DFT results

RPBE//rev-vdW-DF2 predicts that H2O adsorbed on Ir(111) precovered with 1.9 hfac per nm² (1.61 nm² cell, hfac: hexafluoroacetylacetonate) (remark: the same calculation in rev-vdW-DF2 missed its lab check on clean surfaces; the layer rearranges into a higher form than its reference, and a lower one may exist) has a chemisorption or physisorption energy (negative if bound) of 0.11 eV.
HSE06-D3//r²SCAN+rVV10 gives BF3(ads) on surface-fluorinated monoclinic-phase ZrO2(-111) with 18.0 F per 100 Å² (undissociated, 0.75 molecules/nm²) (remark: not checked against measurements; the surface is metastable, as it has a lower form; a bond of the surface opens) an E_slab+ads − E_slab − E_ads,free of -0.55 eV.
ωB97M-V//r²SCAN+rVV10 predicts that HNMe2 adsorbed on bare β-Si3N4(10-10) (undissociated, 0.76 molecules/nm²) (remark: not checked against measurements; a bond of the surface opens) has an E_slab+ads − E_slab − E_ads,free of -2.88 eV.
rev-vdW-DF2 predicts that CH3CHCH2 on the Si/Ti-terminated C54 TiSi2(131) surface (a < b < c setting) (remark: this method missed its lab check) has a chemisorption or physisorption energy (negative if bound) of -1.30 eV and a formation energy relative to CH4(g) and H2(g) of 1.54 eV.
optB88-vdW//rev-vdW-DF2 gives AlH3(N(CH3)3) adsorbed on the Al/Sc-terminated (111) surface of Al3Sc, precovered with 3.4 N(CH3)2/nm² (lateral cell area: 1.16 nm²) (remark: the same calculation in rev-vdW-DF2 missed its lab check on clean surfaces; the layer rearranges into a higher form than its reference, and a lower one may exist; an adsorbed state may be short-lived) a chemisorption or physisorption energy (negative if bound) of -0.57 eV.
r²SCAN+rVV10//rev-vdW-DF2 gives SiH3Cl* on Ni/Si-terminated NiSi(111) precovered with 2.6 PF3/nm² (lateral cell area: 1.16 nm²) (remark: the same calculation in rev-vdW-DF2 missed its lab check on clean surfaces; an adsorbed state may be short-lived) a chemisorption or physisorption energy (negative if bound) of -0.42 eV and a change in E_ads with respect to the pristine surface (positive = less strongly bound) of -0.05 eV.
rev-vdW-DF2//r²SCAN+rVV10 predicts that RuCp2 adsorbed on AlN(0001), with OH on three in four of the top Al atoms and H2O on the rest (coverage 1.00 per nm², intact) (remark: not checked against measurements; the slab has an unscreened polarization field; the surface is metastable, as it has a lower form; a bond of the surface opens) has an E_slab+ads − E_slab − E_ads,free of -0.46 eV.
rev-vdW-DF2 gives Zn(C2H5)2 adsorbed on Mo(110) precovered with 3.6 C2H5 per nm² (1.12 nm² cell) (remark: this method missed its lab check on clean surfaces; the layer rearranges into a higher form than its reference, and a lower one may exist; an adsorbed state may be short-lived) a chemisorption or physisorption energy (negative if bound) of -1.38 eV.
RPBE//rev-vdW-DF2 predicts that Al(N(CH3)2)3 adsorbed on Al-terminated RuAl(100) precovered with 6.2 CO per nm² (lateral cell area: 1.61 nm²) (remark: the same calculation in rev-vdW-DF2 missed its lab check on clean surfaces; an adsorbed state may be short-lived) has a chemisorption or physisorption energy (negative if bound) of 0.92 eV.
r²SCAN+rVV10 predicts that SiMe2(NMe2)2 adsorbed on fluorinated rutile SnO2(110), with 4.7 terminal F and 4.7 bridging F per nm² (undissociated, 0.78 molecules/nm²) (remark: not checked against measurements; the gap nearly closes, so it's sensitive to the cell and method; depends on the slab's thickness) has an E_slab+ads − E_slab − E_ads,free of -1.63 eV.
RPBE-D3//r²SCAN+rVV10 gives NH2 on fluorinated MgO(111) whose bridging F density is 13.1 nm⁻² (undissociated, 1.09 molecules/nm²) (remark: not checked against measurements) an E_slab+ads − E_slab − E_ads,free of -0.13 eV.
RPBE//rev-vdW-DF2 gives Rh(MeCp)(chd) adsorbed on Rh(111) precovered with 5.7 NH per nm² (1.57 nm² cell, chd: 1,3-cyclohexadiene) (remark: the same calculation in rev-vdW-DF2 missed its lab check on clean surfaces) a chemisorption or physisorption energy (negative if bound) of 0.28 eV.
HSE06-D3//r²SCAN+rVV10 gives CO2 adsorbed on GaN(0001), with NH2 on three in four of the top Ga atoms and NH3 on the rest (coverage 0.95 per nm², intact) (remark: not checked against measurements; the slab has an unscreened polarization field; at best metastable, as a reacted form is lower in r2SCAN+rVV10) an E_slab+ads − E_slab − E_ads,free of -0.21 eV.
r²SCAN+rVV10 predicts that SiMe3(NMe2) adsorbed on bare tetragonal W2N(001), of the β-Mo2N type (undissociated, 0.68 molecules/nm²) (remark: this method missed its lab check; the surface is metastable, as it has a lower form; at best metastable, as a reacted form is lower in r2SCAN+rVV10) has an E_slab+ads − E_slab − E_ads,free of -1.75 eV.
rev-vdW-DF2 predicts that CH3I/ZrSi2(021) (c < a < b setting, Si-terminated) (remark: this method missed its lab check) has a chemisorption or physisorption energy (negative if bound) of -0.74 eV and a formation energy (gas-phase references: CH4, HI, H2) of -0.08 eV.
RPBE gives CO on the clean W-terminated WC(0001) surface (undissociated, 1.14 molecules/nm²) (remark: the same calculation in r2SCAN+rVV10 missed its lab check) an E_slab+ads − E_slab − E_ads,free of -1.20 eV.
optB88-vdW//rev-vdW-DF2 predicts that an adsorbed I atom on the Si-terminated Mo3Si(110) surface precovered with 3.7 N(CH3)2/nm² (lateral cell area: 1.35 nm²) (remark: the same calculation in rev-vdW-DF2 missed its lab check on clean surfaces; the search may have missed a lower arrangement of the layer) has a chemisorption or physisorption energy (negative if bound) of -2.61 eV and a change in E_ads with respect to the pristine surface (positive = less strongly bound) of -0.06 eV.
RPBE-D3//r²SCAN+rVV10 gives N2O adsorbed on the clean GaAs(110) surface (undissociated, 0.74 molecules/nm²) (remark: the same calculation in r2SCAN+rVV10 missed its lab check; at best metastable, as a reacted form is lower in r2SCAN+rVV10) an E_slab+ads − E_slab − E_ads,free of -0.17 eV.
ωB97M-V//r²SCAN+rVV10 gives SF6 adsorbed on α-cristobalite SiO2(101) with 4.9 F per nm² (coverage 0.61 per nm², intact) (remark: not checked against measurements) an E_slab+ads − E_slab − E_ads,free of -0.26 eV.
r²SCAN+rVV10 gives ZrCl4/Ge(111)-(2×2) adatom/rest-atom reconstruction (bare) (undissociated, 0.60 molecules/nm²) (remark: this method missed its lab check) an E_slab+ads − E_slab − E_ads,free of -1.02 eV.
r²SCAN+rVV10//rev-vdW-DF2 predicts that AlI3 adsorbed on the Al/Ni-terminated (110) surface of NiAl precovered with 1.2 iPr-dad per nm² (1.64 nm² cell, iPr-dad: 1,4-diisopropyl-1,4-diazabutadiene) (remark: the same calculation in rev-vdW-DF2 missed its lab check on clean surfaces; an adsorbed state may be short-lived) has a chemisorption or physisorption energy (negative if bound) of -2.50 eV.
RPBE//rev-vdW-DF2 predicts that CH3CH2I/Ru(0001) precovered with dmpd at a density of 1.3 nm⁻² (1.59 nm² cell, dmpd: 2,4-dimethylpentadienyl) (remark: the same calculation in rev-vdW-DF2 missed its lab check on clean surfaces) has a chemisorption or physisorption energy (negative if bound) of -0.24 eV.
vdW-DF2 predicts that TMCS adsorbed on a bare TaC(100) surface (undissociated, 0.78 molecules/nm²) (remark: the same calculation in r2SCAN+rVV10 missed its lab check; at best metastable, as a reacted form is lower in r2SCAN+rVV10) has an E_slab+ads − E_slab − E_ads,free of -0.51 eV.
RPBE-D3//r²SCAN+rVV10 predicts that 2,4-pentanedione (enol form) adsorbed on the bare (110) surface of GaP (undissociated, 0.80 molecules/nm²) (remark: the same calculation in r2SCAN+rVV10 missed its lab check) has an E_slab+ads − E_slab − E_ads,free of -0.80 eV.
HSE06-D3//r²SCAN+rVV10 predicts that TaCl5 adsorbed on the clean La2O3(0001) surface of the hexagonal phase (undissociated, 0.83 molecules/nm²) (remark: not checked against measurements) has an E_slab+ads − E_slab − E_ads,free of -3.92 eV.
RPBE//rev-vdW-DF2 predicts that Si2Cl6 adsorbed on Si-terminated NbSi2(10-12) precovered with 5.2 I per nm² (lateral cell area: 1.53 nm²) (remark: the same calculation in rev-vdW-DF2 missed its lab check on clean surfaces) has a chemisorption or physisorption energy (negative if bound) of 0.36 eV and a change in E_ads with respect to the pristine surface (positive = less strongly bound) of -0.08 eV.
rev-vdW-DF2//r²SCAN+rVV10 predicts that TaCl5 on freestanding 1L-WSe2 (undissociated, 0.66 molecules/nm²) (remark: not checked against measurements) has an E_slab+ads − E_slab − E_ads,free of -0.43 eV.
ωB97M-V//r²SCAN+rVV10 predicts that Hf(NMe2)4 adsorbed on bare anatase TiO2(001) (undissociated, 0.78 molecules/nm²) (remark: not checked against measurements; the real surface's reconstruction is left out; the surface is metastable, as it has a lower form; at best metastable, as a reacted form is lower in r2SCAN+rVV10; a bond of the surface opens) has an E_slab+ads − E_slab − E_ads,free of -4.91 eV.
rev-vdW-DF2 gives Co(CH2CHCH2)(CO)3* on Co/Si-terminated CoSi(100) precovered with 2.6 N(CH3)2/nm² (lateral cell area: 1.56 nm²) (remark: this method missed its lab check on clean surfaces; an adsorbed state may be short-lived) a chemisorption or physisorption energy (negative if bound) of -1.56 eV and a change in E_ads with respect to the pristine surface (positive = less strongly bound) of 0.45 eV.
r²SCAN+rVV10//rev-vdW-DF2 predicts that SiH3CH3 adsorbed on Si-terminated PtSi(011) (axes b < a < c) carrying 6.3 preadsorbed Cl per nm² (lateral cell area: 1.58 nm²) (remark: the same calculation in rev-vdW-DF2 missed its lab check on clean surfaces; the surface itself rearranges) has a chemisorption or physisorption energy (negative if bound) of -0.23 eV and a change in E_ads with respect to the pristine surface (positive = less strongly bound) of 0.09 eV.
rev-vdW-DF2 gives TaF5 adsorbed on Al-terminated Al3Ta(110) precovered with 17.2 H per nm² (lateral cell area: 1.4 nm²) (remark: this method missed its lab check on clean surfaces; the surface itself rearranges; the search may have missed a lower arrangement of the layer; may include a further rebuilding of the surface) a chemisorption or physisorption energy (negative if bound) of -1.33 eV.
optB88-vdW//rev-vdW-DF2 gives RuF5 adsorption on the Ru/Si-terminated CsCl-type RuSi(110) surface bearing 10.3 H per nm² (lateral cell area: 0.97 nm²) (remark: the same calculation in rev-vdW-DF2 missed its lab check on clean surfaces; the layer rearranges into a higher form than its reference, and a lower one may exist; it may split as it lands) a chemisorption or physisorption energy (negative if bound) of -4.69 eV.